First-principles data

1. NaAgI2 in I41/amd: DFT-r2SCAN net magnetic moment μ 0.00 μB/atom
2. K2MgC4 in #122: DFT-r2SCAN calculated direct band gap 4.36 eV
3. Ba4MnO5 in #63: r2SCAN+U average volume per atom 19.3 Å³ per atom
4. NaGd(CN2)2 in #166: DFT-r2SCAN ΔEf -0.74 eV atom⁻¹
5. chalcopyrite BeSiN2 in I-42d: DD-r2SCANH bandgap difference (lowest direct − fundamental, DD-r2SCANH) 0.00 eV
6. Cr3GeC in #63: DFT-r2SCAN average volume per atom 11.8 Å³ per atom
7. CsPtAg in #194: DFT-r2SCAN density 7.62 g/cc, E_coh per atom 2.93 eV atom⁻¹
8. La5SbSe4 in #139, element: F: DFT-PBE abs(ΔV)/number of F atoms inserted 6.4 Å³
9. Lu2MoO6 in #142: DFT-r2SCAN average volume per atom 12.2 Å³ per atom
10. Hf2Ir6B7 in #147: DFT-PBE average volume per atom 11.5 Å³ per atom
11. TiPt2Be in P63/mmc: DFT-r2SCAN average volume per atom 14.5 Å³ per atom
12. Ta2CN in #166, compare: mixture: RPBE against the same mixture E_RPBE(compound) − E_RPBE(competing-phase mixture) 109 meV per atom
13. Ca3Pt11B4 in #191, nonmagnetic calculation: DFT-r2SCAN average volume per atom 15.5 Å³ per atom
14. Ba3CaAu2Bi2 in P42/mcm: DFT-HSE06 calculated band gap Eg 0.74 eV
15. CaEuZr2O6 in #31: DFT-r2SCAN density 5.87 g/cc, formation energy with respect to competing phases 4 meV per atom, E_coh per atom 6.85 eV atom⁻¹
16. EuAcO2Se in P3m1: DFT-r2SCAN largest atomic magnetic moment 6.10 Bohr magnetons, μ0M 0.67 T, absolute spin polarisation at the Fermi level 98 %, energy change from FM to the most stable non-FM ordering 5 meV per magnetic atom